compound; system; method; remark; minimum Ti–N bond length [Å]; longest Ti–N bond [Å]; Ti(surface)-F(adsorbate) bond distance [Å]
clean (100) surface of TiN; "surface Ti atom (bonded to 5 N, and to F of the adsorbate; 0.1 Å above the adsorbate-free surface's top heavy atom; one of 3 alike) beside reacted NF3 (split into N (on N and Ti) and 3 × F (on Ti)), adsorbate coverage of 0.86 per nm²"; r2SCAN+rVV10; other products may be lower; 2.06; 2.29; 1.80